Calculated properties

According to TM, Ir1 Rh2 Sc3 Sn3 (P-62m) has a calculated bandgap energy of 0.00 eV.

According to sX-LDA, Al3 Cd2 In1 O8 (R-3m) has a calculated bandgap energy of 3.36 eV.

According to r2SCAN+SOC, Pt7 Sn3 (100) (C2/m) (t_film = 15.2 Å) has a calculated bandgap energy of 0.00 eV.

According to HSE06, the (110) surface of TlPS3 (Immm) (20.5 Å film) has a calculated bandgap energy of 2.91 eV.

According to DD-r2SCANH, Ba5 O2 Sb2 (C2/m) has a calculated bandgap energy of 1.82 eV.

At the r2SCAN level, Al1 Ga1 Sc1 (001) (Pnma) (t_film = 7.9 Å) shows a calculated bandgap energy of 0.00 eV.

At the HSE06 level, Ga1 Rh5 Y6 (001) (Immm) (t_film = 14.5 Å) shows a calculated bandgap energy of 0.00 eV.

According to PBEsol, Ba2 Cd1 P2 (100) (Cmc2_1) (t_film = 8.9 Å) has a calculated bandgap energy of 0.68 eV.

According to HSE06, Br1 I4 Na5 (I4/mmm) has a calculated bandgap energy of 4.65 eV.

At the HSE06 level, Nb3 S3 Se3 Ta1 (Pm) shows a calculated bandgap energy of 0.00 eV.

According to HSE06, Au1 Br4 Cl2 Cu1 K1 Rb1 (I-4m2) (remark: doubtful: two programs disagree under PBEsol) has a calculated bandgap energy of 1.16 eV.

According to HSEsol, Cl2 Mn1 O2 Sn2 (C2/m) (remark: not the ground state) has a calculated bandgap energy of 2.60 eV.

According to HSE06, Ca4 Mg1 (110) (P-42_1c) (t_film = 9.9 Å) has a calculated bandgap energy of 0.00 eV.

According to HSE06+D3, a two-dimensional structure of Cl1 Sc1 Se1 (Pmmn) (layer number N = 1) has a calculated bandgap energy of 2.44 eV.

According to CAM-B3LYP, Ag2 Al1 Ga1 O4 (I-4) has a calculated bandgap energy of 5.15 eV.

At the TM level, Ir1 P1 Te1 (Pmn2_1) shows a calculated bandgap energy of 0.46 eV.

According to HSE12s, Ru1 Sb2 Y1 (100) (P4/nmm) (t_film = 13.0 Å) has a calculated bandgap energy of 0.00 eV.

According to HSEsol+SOC, In2 Se1 (0001) (P6_3/mmc) (t_film = 5.6 Å) has a calculated bandgap energy of 1.34 eV.

According to PBEsol, Ta4CN3 (P-6m2) has a calculated bandgap energy of 0.00 eV.

At the HSE06 level, In1 Pt2 Y1 (010) (P2_1/m) (t_film = 10.9 Å) shows a calculated bandgap energy of 0.00 eV.

According to r2SCAN, HfTiAu2 (C2/m) has a calculated bandgap energy of 0.00 eV.

At the HSEsol+SOC level, Ir1 Rh1 Ti4 (101) (P4/mmm) (t_film = 5.8 Å) shows a calculated bandgap energy of 0.00 eV.

At the r2SCAN level, Ag1 Ba4 Mg3 (110) (P4/mmm) (t_film = 5.9 Å) shows a calculated bandgap energy of 0.00 eV.

At the r2SCAN+D3(BJ) level, Lu3Sb3TeO12 (P1) shows a calculated bandgap energy of 2.44 eV.